We ran LDA on tetragonal Li₂VSe₂ (lithium vanadium selenide) [P4̄m2] (shear strain of +6.75% between the [001] and [100] directions) and found that its net magnetization is 0.6 μ_B/atom.
When ScAlP2 [P3m1] (at 2 GPa) is calculated with r²SCAN, the atomic volume is 23 Å3/atom.
We ran revTPSS on tetragonal TaSbO₅ [I4mm] and found that its calculated direct gap Eg,dir is 2.205 eV.
We ran LDA on ZnHgAsBr [P3m1] and found that its atomic volume is 26 Å3/atom.